compound & case & method & remark & result \\
\hline
TiN(001) film on InP(001) substrate, S on the P site at the interface & at a coverage of 0.72 × 10¹⁴ atoms cm⁻² & DFT-r2SCAN & the reference site may not be converged; an idealized interface; this method failed its lab check on Si and Ge & E(solute at interface) − E(solute in bulk InP) -1.21 eV \\
Ni3Sc on amorphous ZrO2 & - & DFT-r2SCAN & a learned potential made the glass; this method failed a lab check: effective work function on HfO₂ & effective work function (EWF) 3.953 eV \\